Computed values

When ScCoB2 [#63] (spin-orbit: if heavy) is calculated with r2SCAN, the phonon-limited resistivity at 300 K along the best direction in r2SCAN, with any correction for spin-orbit coupling is 13.01 μΩ cm, the ratio of the highest to the lowest resistivity by direction in r2SCAN, with any correction for spin-orbit coupling is 1.73, the phonon-limited resistivity at 77 K by Ziman's formula in r2SCAN, with any correction for spin-orbit coupling is 1.08 μΩ cm, the rise of the phonon-limited resistivity with temperature at 300 K in r2SCAN, with any correction for spin-orbit coupling is 0.466 % per K, the Drude lifetime of the electrons at 300 K in r2SCAN, with any correction for spin-orbit coupling is 15.2 fs and the plasma energy in r2SCAN, with any correction for spin-orbit coupling is 4.23 eV.
When Sc2TiB4N [#166] (spin-orbit: if heavy) is calculated with r2SCAN, the phonon-limited resistivity at 300 K along the best direction in r2SCAN, with any correction for spin-orbit coupling is 12.89 μΩ cm, the ratio of the highest to the lowest resistivity by direction in r2SCAN, with any correction for spin-orbit coupling is 1.48, the phonon-limited resistivity at 77 K by Ziman's formula in r2SCAN, with any correction for spin-orbit coupling is 0.32 μΩ cm, the rise of the phonon-limited resistivity with temperature at 300 K in r2SCAN, with any correction for spin-orbit coupling is 0.557 % per K, the Drude lifetime of the electrons at 300 K in r2SCAN, with any correction for spin-orbit coupling is 23.0 fs and the plasma energy in r2SCAN, with any correction for spin-orbit coupling is 3.84 eV.
When Sr6Ca2YO9 [#148] is calculated with r2SCAN, the phonon-limited resistivity at 300 K along the best direction in r2SCAN, with any correction for spin-orbit coupling is 32.52 μΩ cm.
We ran r2SCAN on La3As2Se [#71] (spin-orbit: if heavy) and found that its phonon-limited resistivity at 300 K along the best direction in r2SCAN, with any correction for spin-orbit coupling is 21.08 μΩ cm, its ratio of the highest to the lowest resistivity by direction in r2SCAN, with any correction for spin-orbit coupling is 1.06, its phonon-limited resistivity at 77 K by Ziman's formula in r2SCAN, with any correction for spin-orbit coupling is 3.60 μΩ cm, its rise of the phonon-limited resistivity with temperature at 300 K in r2SCAN, with any correction for spin-orbit coupling is 0.356 % per K, its Drude lifetime of the electrons at 300 K in r2SCAN, with any correction for spin-orbit coupling is 17.0 fs and its plasma energy in r2SCAN, with any correction for spin-orbit coupling is 3.64 eV.
When Al3Si2 [#51] (spin-orbit: if heavy) is calculated with r2SCAN, the phonon-limited resistivity at 300 K along the best direction in r2SCAN, with any correction for spin-orbit coupling is 6.46 μΩ cm, the ratio of the highest to the lowest resistivity by direction in r2SCAN, with any correction for spin-orbit coupling is 25.08, the phonon-limited resistivity at 77 K by Ziman's formula in r2SCAN, with any correction for spin-orbit coupling is 1.05 μΩ cm, the rise of the phonon-limited resistivity with temperature at 300 K in r2SCAN, with any correction for spin-orbit coupling is 0.402 % per K, the Drude lifetime of the electrons at 300 K in r2SCAN, with any correction for spin-orbit coupling is 13.8 fs and the plasma energy in r2SCAN, with any correction for spin-orbit coupling is 5.77 eV.
We ran r2SCAN on cubic Zr2C [Fd-3m] (spin-orbit: if heavy) and found that its phonon-limited resistivity at 300 K along the best direction in r2SCAN, with any correction for spin-orbit coupling is 20.63 μΩ cm, its ratio of the highest to the lowest resistivity by direction in r2SCAN, with any correction for spin-orbit coupling is 1.00, its phonon-limited resistivity at 77 K by Ziman's formula is 2.12 μΩ cm, its rise of the phonon-limited resistivity with temperature at 300 K in r2SCAN, with any correction for spin-orbit coupling is 0.420 % per K, its Drude lifetime of the electrons at 300 K in r2SCAN, with any correction for spin-orbit coupling is 27.1 fs and its plasma energy in r2SCAN, with any correction for spin-orbit coupling is 2.96 eV.
When Co3Be13Al2 [#119] (spin-orbit: if heavy) is calculated with r2SCAN, the phonon-limited resistivity at 300 K along the best direction in r2SCAN, with any correction for spin-orbit coupling is 18.86 μΩ cm, the ratio of the highest to the lowest resistivity by direction in r2SCAN, with any correction for spin-orbit coupling is 1.17, the phonon-limited resistivity at 77 K by Ziman's formula in r2SCAN, with any correction for spin-orbit coupling is 0.79 μΩ cm, the rise of the phonon-limited resistivity with temperature at 300 K is 0.520 % per K, the Drude lifetime of the electrons at 300 K in r2SCAN, with any correction for spin-orbit coupling is 25.4 fs and the plasma energy in r2SCAN, with any correction for spin-orbit coupling is 3.12 eV.
We ran r2SCAN on NiCu2Zn [#123] (spin-orbit: if heavy) and found that its phonon-limited resistivity at 300 K along the best direction in r2SCAN, with any correction for spin-orbit coupling is 3.29 μΩ cm, its ratio of the highest to the lowest resistivity by direction in r2SCAN, with any correction for spin-orbit coupling is 2.22, its phonon-limited resistivity at 77 K by Ziman's formula in r2SCAN, with any correction for spin-orbit coupling is 0.59 μΩ cm, its rise of the phonon-limited resistivity with temperature at 300 K in r2SCAN, with any correction for spin-orbit coupling is 0.364 % per K, its Drude lifetime of the electrons at 300 K in r2SCAN, with any correction for spin-orbit coupling is 34.2 fs and its plasma energy in r2SCAN, with any correction for spin-orbit coupling is 5.96 eV.
When Sc2GaAl5 [#123] (spin-orbit: if heavy) is calculated with r2SCAN, the phonon-limited resistivity at 300 K along the best direction in r2SCAN, with any correction for spin-orbit coupling is 7.39 μΩ cm, the ratio of the highest to the lowest resistivity by direction in r2SCAN, with any correction for spin-orbit coupling is 1.02, the phonon-limited resistivity at 77 K by Ziman's formula in r2SCAN, with any correction for spin-orbit coupling is 0.65 μΩ cm, the rise of the phonon-limited resistivity with temperature at 300 K in r2SCAN, with any correction for spin-orbit coupling is 0.402 % per K, the Drude lifetime of the electrons at 300 K in r2SCAN, with any correction for spin-orbit coupling is 19.3 fs and the plasma energy in r2SCAN, with any correction for spin-orbit coupling is 5.84 eV.
We ran r2SCAN on TiMoC2 [#194] (spin-orbit: if heavy) and found that its phonon-limited resistivity at 300 K along the best direction in r2SCAN, with any correction for spin-orbit coupling is 42.78 μΩ cm, its ratio of the highest to the lowest resistivity by direction in r2SCAN, with any correction for spin-orbit coupling is 1.59, its phonon-limited resistivity at 77 K by Ziman's formula in r2SCAN, with any correction for spin-orbit coupling is 2.52 μΩ cm, its rise of the phonon-limited resistivity with temperature at 300 K in r2SCAN, with any correction for spin-orbit coupling is 0.519 % per K, its Drude lifetime of the electrons at 300 K in r2SCAN, with any correction for spin-orbit coupling is 23.3 fs and its plasma energy in r2SCAN, with any correction for spin-orbit coupling is 2.07 eV.
When YBeSi [P-6m2] (spin-orbit: if heavy) is calculated with r2SCAN, the phonon-limited resistivity at 300 K along the best direction in r2SCAN, with any correction for spin-orbit coupling is 14.79 μΩ cm, the ratio of the highest to the lowest resistivity by direction in r2SCAN, with any correction for spin-orbit coupling is 1.32, the phonon-limited resistivity at 77 K by Ziman's formula in r2SCAN, with any correction for spin-orbit coupling is 1.26 μΩ cm, the rise of the phonon-limited resistivity with temperature at 300 K in r2SCAN, with any correction for spin-orbit coupling is 0.425 % per K, the Drude lifetime of the electrons at 300 K in r2SCAN, with any correction for spin-orbit coupling is 14.5 fs and the plasma energy in r2SCAN, with any correction for spin-orbit coupling is 4.58 eV.
We ran r2SCAN on Be8BC3 [#221] (spin-orbit: if heavy) and found that its phonon-limited resistivity at 300 K along the best direction in r2SCAN, with any correction for spin-orbit coupling is 9.61 μΩ cm, its ratio of the highest to the lowest resistivity by direction in r2SCAN, with any correction for spin-orbit coupling is 1.00, its phonon-limited resistivity at 77 K by Ziman's formula in r2SCAN, with any correction for spin-orbit coupling is 0.08 μΩ cm, its rise of the phonon-limited resistivity with temperature at 300 K is 0.685 % per K, its Drude lifetime of the electrons at 300 K in r2SCAN, with any correction for spin-orbit coupling is 20.3 fs and its plasma energy in r2SCAN, with any correction for spin-orbit coupling is 5.01 eV.
We ran r2SCAN on Ti5Si3 [I4/mcm] (spin-orbit: if heavy) and found that its phonon-limited resistivity at 300 K along the best direction in r2SCAN, with any correction for spin-orbit coupling is 37.42 μΩ cm, its ratio of the highest to the lowest resistivity by direction in r2SCAN, with any correction for spin-orbit coupling is 3.24, its phonon-limited resistivity at 77 K by Ziman's formula in r2SCAN, with any correction for spin-orbit coupling is 7.78 μΩ cm, its rise of the phonon-limited resistivity with temperature at 300 K in r2SCAN, with any correction for spin-orbit coupling is 0.387 % per K, its Drude lifetime of the electrons at 300 K in r2SCAN, with any correction for spin-orbit coupling is 12.2 fs and its plasma energy in r2SCAN, with any correction for spin-orbit coupling is 2.41 eV.
When LiMgAg6 [#225] (spin-orbit: if heavy) is calculated with r2SCAN, the phonon-limited resistivity at 300 K along the best direction in r2SCAN, with any correction for spin-orbit coupling is 3.41 μΩ cm, the ratio of the highest to the lowest resistivity by direction in r2SCAN, with any correction for spin-orbit coupling is 1.00, the phonon-limited resistivity at 77 K by Ziman's formula in r2SCAN, with any correction for spin-orbit coupling is 0.62 μΩ cm, the rise of the phonon-limited resistivity with temperature at 300 K in r2SCAN, with any correction for spin-orbit coupling is 0.356 % per K, the Drude lifetime of the electrons at 300 K is 21.5 fs and the plasma energy in r2SCAN is 8.18 eV.
We ran r2SCAN on Ni2Cu5Be [#123] (spin-orbit: if heavy) and found that its phonon-limited resistivity at 300 K along the best direction in r2SCAN, with any correction for spin-orbit coupling is 3.09 μΩ cm, its ratio of the highest to the lowest resistivity by direction in r2SCAN, with any correction for spin-orbit coupling is 1.18, its phonon-limited resistivity at 77 K by Ziman's formula in r2SCAN, with any correction for spin-orbit coupling is 0.40 μΩ cm, its rise of the phonon-limited resistivity with temperature at 300 K in r2SCAN, with any correction for spin-orbit coupling is 0.385 % per K, its Drude lifetime of the electrons at 300 K in r2SCAN, with any correction for spin-orbit coupling is 30.4 fs and its plasma energy in r2SCAN, with any correction for spin-orbit coupling is 7.03 eV.
We ran r2SCAN on MoNiP2 [#194] (spin-orbit: if heavy) and found that its phonon-limited resistivity at 300 K along the best direction in r2SCAN, with any correction for spin-orbit coupling is 21.55 μΩ cm, its ratio of the highest to the lowest resistivity by direction in r2SCAN, with any correction for spin-orbit coupling is 1.02, its phonon-limited resistivity at 77 K by Ziman's formula is 2.48 μΩ cm, its rise of the phonon-limited resistivity with temperature at 300 K in r2SCAN, with any correction for spin-orbit coupling is 0.392 % per K, its Drude lifetime of the electrons at 300 K in r2SCAN, with any correction for spin-orbit coupling is 19.6 fs and its plasma energy in r2SCAN, with any correction for spin-orbit coupling is 3.39 eV.
When NbVTc2 [#225] (spin-orbit: if heavy) is calculated with r2SCAN, the phonon-limited resistivity at 300 K along the best direction in r2SCAN, with any correction for spin-orbit coupling is 9.81 μΩ cm, the ratio of the highest to the lowest resistivity by direction in r2SCAN, with any correction for spin-orbit coupling is 1.00, the phonon-limited resistivity at 77 K by Ziman's formula in r2SCAN, with any correction for spin-orbit coupling is 1.01 μΩ cm, the rise of the phonon-limited resistivity with temperature at 300 K in r2SCAN, with any correction for spin-orbit coupling is 0.386 % per K, the Drude lifetime of the electrons at 300 K in r2SCAN, with any correction for spin-orbit coupling is 23.1 fs and the plasma energy in r2SCAN, with any correction for spin-orbit coupling is 4.65 eV.
When Ni2AlSi3 [#122] is calculated with r2SCAN, the phonon-limited resistivity at 300 K along the best direction in r2SCAN, with any correction for spin-orbit coupling is 5.46 μΩ cm.
When epsilon-dititanium nitride [#136] (spin-orbit: if heavy) is calculated with r2SCAN, the phonon-limited resistivity at 300 K along the best direction in r2SCAN, with any correction for spin-orbit coupling is 12.91 μΩ cm, the ratio of the highest to the lowest resistivity by direction in r2SCAN, with any correction for spin-orbit coupling is 2.90, the phonon-limited resistivity at 77 K by Ziman's formula in r2SCAN, with any correction for spin-orbit coupling is 1.46 μΩ cm, the rise of the phonon-limited resistivity with temperature at 300 K in r2SCAN, with any correction for spin-orbit coupling is 0.451 % per K, the Drude lifetime of the electrons at 300 K in r2SCAN, with any correction for spin-orbit coupling is 13.7 fs and the plasma energy in r2SCAN, with any correction for spin-orbit coupling is 3.95 eV.
We ran r2SCAN on KCo2P2 [I4/mmm] (spin-orbit: if heavy) and found that its phonon-limited resistivity at 300 K along the best direction in r2SCAN, with any correction for spin-orbit coupling is 12.13 μΩ cm, its ratio of the highest to the lowest resistivity by direction in r2SCAN, with any correction for spin-orbit coupling is 18.74, its phonon-limited resistivity at 77 K by Ziman's formula in r2SCAN, with any correction for spin-orbit coupling is 1.79 μΩ cm, its rise of the phonon-limited resistivity with temperature at 300 K in r2SCAN, with any correction for spin-orbit coupling is 0.401 % per K, its Drude lifetime of the electrons at 300 K in r2SCAN, with any correction for spin-orbit coupling is 25.0 fs and its plasma energy in r2SCAN, with any correction for spin-orbit coupling is 3.32 eV.
We ran r2SCAN on AlTi4N3 [P63/mmc] (spin-orbit: if heavy) and found that its phonon-limited resistivity at 300 K along the best direction in r2SCAN, with any correction for spin-orbit coupling is 44.04 μΩ cm, its ratio of the highest to the lowest resistivity by direction in r2SCAN, with any correction for spin-orbit coupling is 1.03, its phonon-limited resistivity at 77 K by Ziman's formula in r2SCAN, with any correction for spin-orbit coupling is 2.59 μΩ cm, its rise of the phonon-limited resistivity with temperature at 300 K is 0.463 % per K, its Drude lifetime of the electrons at 300 K in r2SCAN, with any correction for spin-orbit coupling is 39.7 fs and its plasma energy in r2SCAN, with any correction for spin-orbit coupling is 1.66 eV.
We ran r2SCAN on CoCuAl3 [#156] (spin-orbit: if heavy) and found that its phonon-limited resistivity at 300 K along the best direction in r2SCAN, with any correction for spin-orbit coupling is 11.45 μΩ cm, its ratio of the highest to the lowest resistivity by direction in r2SCAN, with any correction for spin-orbit coupling is 1.12, its phonon-limited resistivity at 77 K by Ziman's formula in r2SCAN, with any correction for spin-orbit coupling is 1.00 μΩ cm, its rise of the phonon-limited resistivity with temperature at 300 K in r2SCAN, with any correction for spin-orbit coupling is 0.412 % per K, its Drude lifetime of the electrons at 300 K in r2SCAN, with any correction for spin-orbit coupling is 33.5 fs and its plasma energy in r2SCAN is 3.44 eV.
We ran r2SCAN on WC-type molybdenum phosphide and found that its phonon-limited resistivity at 300 K along the best direction in r2SCAN, with any correction for spin-orbit coupling is 9.09 μΩ cm.
When Ti4Be5Si3 [#3] is calculated with r2SCAN, the phonon-limited resistivity at 300 K along the best direction in r2SCAN, with any correction for spin-orbit coupling is 16.31 μΩ cm.
We ran r2SCAN on Sc5As4Se [I4/m] (spin-orbit: if heavy) and found that its phonon-limited resistivity at 300 K along the best direction in r2SCAN, with any correction for spin-orbit coupling is 16.23 μΩ cm, its ratio of the highest to the lowest resistivity by direction in r2SCAN, with any correction for spin-orbit coupling is 1.05, its phonon-limited resistivity at 77 K by Ziman's formula in r2SCAN, with any correction for spin-orbit coupling is 1.66 μΩ cm, its rise of the phonon-limited resistivity with temperature at 300 K in r2SCAN, with any correction for spin-orbit coupling is 0.389 % per K, its Drude lifetime of the electrons at 300 K in r2SCAN, with any correction for spin-orbit coupling is 23.7 fs and its plasma energy in r2SCAN, with any correction for spin-orbit coupling is 3.50 eV.
When Mg2Cu3Ga [#166] (spin-orbit: if heavy) is calculated with r2SCAN, the phonon-limited resistivity at 300 K along the best direction in r2SCAN, with any correction for spin-orbit coupling is 5.35 μΩ cm, the ratio of the highest to the lowest resistivity by direction in r2SCAN, with any correction for spin-orbit coupling is 1.27, the phonon-limited resistivity at 77 K by Ziman's formula in r2SCAN, with any correction for spin-orbit coupling is 0.91 μΩ cm, the rise of the phonon-limited resistivity with temperature at 300 K in r2SCAN, with any correction for spin-orbit coupling is 0.367 % per K, the Drude lifetime of the electrons at 300 K in r2SCAN, with any correction for spin-orbit coupling is 19.7 fs and the plasma energy in r2SCAN, with any correction for spin-orbit coupling is 6.30 eV.
We ran r2SCAN on Pd9In7Se4 [#166] (spin-orbit: if heavy) and found that its phonon-limited resistivity at 300 K along the best direction in r2SCAN, with any correction for spin-orbit coupling is 91.75 μΩ cm, its ratio of the highest to the lowest resistivity by direction in r2SCAN, with any correction for spin-orbit coupling is 1.51, its phonon-limited resistivity at 77 K by Ziman's formula in r2SCAN, with any correction for spin-orbit coupling is 21.18 μΩ cm, its rise of the phonon-limited resistivity with temperature at 300 K in r2SCAN, with any correction for spin-orbit coupling is 0.346 % per K, its Drude lifetime of the electrons at 300 K is 9.3 fs and its plasma energy in r2SCAN is 2.26 eV.
When CrB [Cmcm] (spin-orbit: if heavy) is calculated with r2SCAN, the phonon-limited resistivity at 300 K along the best direction in r2SCAN, with any correction for spin-orbit coupling is 9.83 μΩ cm, the ratio of the highest to the lowest resistivity by direction in r2SCAN, with any correction for spin-orbit coupling is 2.22, the phonon-limited resistivity at 77 K by Ziman's formula in r2SCAN, with any correction for spin-orbit coupling is 0.66 μΩ cm, the rise of the phonon-limited resistivity with temperature at 300 K in r2SCAN, with any correction for spin-orbit coupling is 0.457 % per K, the Drude lifetime of the electrons at 300 K in r2SCAN, with any correction for spin-orbit coupling is 12.2 fs and the plasma energy in r2SCAN, with any correction for spin-orbit coupling is 5.45 eV.
When Cu7Ag [#47] is calculated with r2SCAN, the phonon-limited resistivity at 300 K along the best direction in r2SCAN, with any correction for spin-orbit coupling is 1.93 μΩ cm.
When dicobalt phosphide [#225] (spin-orbit: if heavy) is calculated with r2SCAN, the phonon-limited resistivity at 300 K along the best direction in r2SCAN, with any correction for spin-orbit coupling is 4.59 μΩ cm, the ratio of the highest to the lowest resistivity by direction in r2SCAN, with any correction for spin-orbit coupling is 1.00, the phonon-limited resistivity at 77 K by Ziman's formula in r2SCAN, with any correction for spin-orbit coupling is 0.41 μΩ cm, the rise of the phonon-limited resistivity with temperature at 300 K in r2SCAN, with any correction for spin-orbit coupling is 0.407 % per K, the Drude lifetime of the electrons at 300 K in r2SCAN, with any correction for spin-orbit coupling is 30.0 fs and the plasma energy in r2SCAN, with any correction for spin-orbit coupling is 5.96 eV.
When Cu6Zn2Al [Immm] (spin-orbit: if heavy) is calculated with r2SCAN, the phonon-limited resistivity at 300 K along the best direction in r2SCAN, with any correction for spin-orbit coupling is 3.72 μΩ cm, the ratio of the highest to the lowest resistivity by direction in r2SCAN, with any correction for spin-orbit coupling is 1.07, the phonon-limited resistivity at 77 K by Ziman's formula in r2SCAN, with any correction for spin-orbit coupling is 0.62 μΩ cm, the rise of the phonon-limited resistivity with temperature at 300 K in r2SCAN, with any correction for spin-orbit coupling is 0.361 % per K, the Drude lifetime of the electrons at 300 K in r2SCAN, with any correction for spin-orbit coupling is 16.2 fs and the plasma energy in r2SCAN, with any correction for spin-orbit coupling is 8.88 eV.
When Ti3AlO [#63] is calculated with r2SCAN, the phonon-limited resistivity at 300 K along the best direction in r2SCAN, with any correction for spin-orbit coupling is 26.79 μΩ cm.